RPA@r²SCAN gives Li$_2$SOH$_2$ (Pmn2$_1$) a ΔH$_f$ of -1.28 eV per atom. PET-OMat-S (machine-learned potential) gives ZrTi2AlIn2 (I4/mmm) a ΔH$_f$ of -0.28 eV per atom. AM05 predicts that YBO$_2$Se (Cmc2$_1$) has a ΔH$_f$ of -2.56 eV per atom. r2SCAN meta-GGA predicts that LiKSTe4 (I-4) has a ΔH$_f$ of -0.23 eV per atom. r2SCAN meta-GGA gives Cu$_2$InAlS$_3$Se (P1) a ΔH$_f$ of -0.77 eV per atom. vdW-DF predicts that Ag$_3$TiRh$_4$ (P4/mmm) (remark: doubtful: it includes the strain energy of another functional's geometry) has a ΔH$_f$ of 0.02 eV per atom. optB86b-vdW predicts that Ru3PtAl4 (Pmmm) (remark: doubtful: it includes the strain energy of another functional's geometry) has a ΔH$_f$ of -0.79 eV per atom. AM05 gives L12 VRh$_3$ a ΔH$_f$ of -0.40 eV per atom. DFT-LDA gives chalcopyrite CuGaS$_2$ a ΔH$_f$ of -0.70 eV per atom. r²SCAN+rVV10 predicts that Sr$_3$In (P4/mmm) has a ΔH$_f$ of -0.28 eV per atom. r2SCAN meta-GGA predicts that Sr3Al2As3P (C2) has a ΔH$_f$ of -1.19 eV per atom. DFT (PBEsol) predicts that Y$_4$Te$_3$Se$_3$S (C2) has a ΔH$_f$ of -1.62 eV per atom. HSE06 hybrid DFT predicts that Cd$_4$Zn$_2$Se$_5$Te (Cm) has a ΔH$_f$ of -0.75 eV per atom. HSE06 hybrid DFT gives Ti$_2$VC$_3$ (Immm) a ΔH$_f$ of -0.88 eV per atom. HSE06 hybrid DFT gives ordered Ti$_{0.2}$Hf$_{0.8}$ (R-3m) (remark: doubtful: it includes the strain energy of another functional's geometry) a ΔH$_f$ of 0.19 eV per atom. rVV10 predicts that HfSnPt$_2$Se$_8$ (P2/m) has a ΔH$_f$ of -0.53 eV per atom.